First-principles data

RbKCd2Cl4Br2 (I4/mmm) / AM05 / E_f: -1.32 eV per atom
AgAlCl3Br (P1), on the lattice of AgGaCl3Br / GW (G0W0@HSE06) / calculated Eg: 6.48 eV
TiZrMo2Si2 (#107) / HSE06 / volume per atom: 16.1 Å³ per atom
Hf3Ni (P4/mmm) / MACE-MPA-0 (machine-learned potential) (remark: without LO-TO splitting) / highest phonon wavenumber at q = 0 (without LO–TO splitting): 116 1/cm
PbO (Pnma), at 3 GPa / rVV10 / lowest zone-centre optic mode frequency (negative when imaginary): 11.33 1/cm
SrPbCu2O2Se2 (P3m1) / LDA / density of states within about 0.2 eV of the Fermi energy: 0.804 states/eV per atom
MgCuAs (#194) / PBEsol / density ρ: 5.363 g cm⁻³ / average nearest-neighbour interatomic distance: 2.540 Å / a: 4.058 Å / unit-cell edge length c: 7.068 Å / ⟨d⟩ from the Mg site to its 12 NNs: 2.935 Å
CdHg5Se2Te4 (#8), at a pressure of 2 GPa / rVV10 / calculated Eg: 0.00 eV
CrFeCoSi (#216) / r2SCAN (remark: doubtful; without LO-TO splitting) / highest phonon wavenumber at q = 0 (without LO–TO splitting): 335 1/cm
SrMgPdGe2 (#119) / HSE06 / lowest zone-centre optic mode frequency (negative when imaginary): 88.02 1/cm
Fe3MoAl2 (#156) / EAM (force field) / Hill shear modulus: 51.21 GPa / E_Hill: 135.3 GPa / highest zone-center phonon frequency of the computed cell: 355.0 1/cm / mixing enthalpy with respect to P-3m1 Fe2Al and P-3m1 Mo2Al: 22.18 meV/atom / ν_VRH: 0.322 / longitudinal wave velocity of the polycrystalline aggregate: 5.470 km s⁻¹
inverse spinel Cd2SnO4 (#74) / r2SCAN / E_f: -1.52 eV per atom
ScInAl2O6 (P-3m1), at 12 GPa / HSE06 / (V − V0)/V0: -4.975 %
SnSi2 (#141), biaxial ε∥ = +0.8%, (110) plane / r2SCAN / E_strain: 1.272 meV/atom / direction-averaged in-plane stress σip (positive for tension): 1.026 GPa
Sb2Se (#129) / r2SCAN+D3(BJ) (remark: without LO-TO splitting) / highest phonon wavenumber at q = 0 (without LO–TO splitting): 161 1/cm
BaPt5 (#191) / r2SCAN / phonon resistivity ρph perpendicular to c at T = 300 K: 22.13 uOhm cm / phonon-induced electrical resistivity in the c direction at 300 K: 15.24 uOhm cm / λep: 0.295 / electron MFP at 300 K: 8.060 nm